First-principles data

## Ge2 Pd1 Pt4 Si2 Ti3 (space group I4mm, no. 107)
DFT-PBEsol results
electronic DOS in a window of about ±0.4 eV centered on the Fermi energy: 0.482 states/eV per atom
mixing energy relative to Pt2Pd2SiGe and Pt2Ti2SiGe in the P4mm structure: 33.99 meV atom⁻¹

## Mo1 Nb1 W2 (space group Immm, no. 71)
DFT-PBEsol results
atomic volume: 16.0 Å³ per atom

## Al2 Ru1(101) slab (space group I4/mmm, no. 139), d_slab = 11.7 Å
DFT-r2SCAN results
nearest-neighbor distance averaged over all atoms: 2.542 Å
slab thickness between the outermost nuclei: 10.61 Å
closest atom–atom distance: 2.511 Å

## Ir2 Ti2 Y1(100) slab (space group I4/mmm, no. 139), d_slab = 6.3 Å
DFT-r2SCAN results
specific surface energy: 1.91 J/m²

## Ag8Zn2Ga (space group C2/m)
r2SCAN+SOC results
remark: doubtful: it includes the strain energy of another functional's geometry
E_form: -0.01 eV/atom

## Al4 Mg2 Sr3 (space group C2/m, no. 12)
BEEF-vdW results
electronic DOS in a window of about ±0.2 eV centered on the Fermi energy: 0.571 states/eV per atom

## O6 Pb1 Sn1 Sr2 (space group P21/c, no. 14), Sb_Pb, 1/4 substitution
WC results
substitution energy E_sub: -1.74 eV

## Sc3 Zr1(110) slab (space group P4/mmm, no. 123), d_slab = 9.0 Å
HSEsol results
electronic DOS in a window of about ±0.2 eV centered on the Fermi energy: 1.240 states/eV per atom

## Cu1 Ni5(101) slab (space group P4/mmm, no. 123), d_slab = 7.2 Å
DFT-r2SCAN results
specific surface energy: 2.34 J/m²

## InGa3Se3S (space group Pm)
rVV10 results
lowest zone-centre optic mode frequency (negative when imaginary): 18.94 1/cm

## Se1 Te1 Zr1 (space group P63mc, no. 186), two-dimensional crystal, layer count 5
DFT (LDA) results
remark: doubtful
electron work function: 5.21 eV

## Ge4 Hf2 Ti3(010) slab (space group P21/c, no. 14), d_slab = 10.3 Å
DFT-r2SCAN results
electron work function: 3.41 eV